With PBEsol, we obtain for Fe3 Nb1 O14 Si2 Sr3 [P321] (120° magnetically ordered state) a magnetic moment per atom of 0.00 μ_B/atom. With LDA, we obtain for CoPt2 [Immm] (spins up-down-up-down) a magnetic moment per atom of 0.00 μ_B/atom. With mTASK, we obtain for Ag5 Ni4 [I4/mmm] a magnetic moment per atom of 0.28 μ_B/atom. With rVV10, we obtain for α-O [C2/m] a magnetic moment per atom of 1.00 μ_B/atom. With BLYP, we obtain for B2 Fe2 Ni1 [P4/mbm] a magnetic moment per atom of 0.70 μ_B/atom. Calculations on Fe1 Ga1 Zn1 [Pmmm] with r²SCAN yield a magnetic moment per atom of 0.65 μ_B/atom. With r²SCAN-L, we obtain for O8 Ta2 Ti1 V1 [Cmmm] a magnetic moment per atom of 0.25 μ_B/atom. Calculations on cubic SrRuO3 [Pm-3m] with PBEsol yield a magnetic moment per atom of 0.29 μ_B/atom. Measurements on SrRuO3 (orthorhombic) find a saturation moment per atom of 0.28 μB (low temperature). Calculations on Co1 Pt5 [Amm2] with PBEsol yield a magnetic moment per atom of 0.61 μ_B/atom. Calculations on Eu2 Pt6 Si1 [C2/m] with HISS yield a magnetic moment per atom of 1.55 μ_B/atom. With PBEsol+SOC, we obtain for Cl1 Cr1 S1 [Pmmn] (+1% (001) biaxial strain) a magnetic moment per atom of 1.00 μ_B/atom. Calculations on Cr2 Nb1 O8 Ti1 [C222] (under 1.5 GPa pressure) with PBEsol yield a magnetic moment per atom of 0.42 μ_B/atom.